Calculations on ordered CaSe0.5S0.5 (P4/mmm) with r²SCAN yield an average on-site force constant of Ca of 83 N/m, an average on-site force constant of Se of 100 N/m and an average on-site force constant of S of 77 N/m.
Calculations on FeNO (I4/mmm) with r²SCAN yield an average on-site force constant of Fe of 175 N/m, an average on-site force constant of O of 141 N/m and an average on-site force constant of N of 611 N/m.
With r²SCAN, we obtain for Bi2BrLuO4 (P4/mmm) an average on-site force constant of Lu of 174 N/m, an average on-site force constant of Bi of 223 N/m, an average on-site force constant of O of 159 N/m and an average on-site force constant of Br of 37 N/m.
Calculations on RbSn4S8 (C2/m) with r2SCAN+rVV10 yield an average on-site force constant of Rb of 23 N/m, an average on-site force constant of Sn of 158 N/m and an average on-site force constant of S of 102 N/m.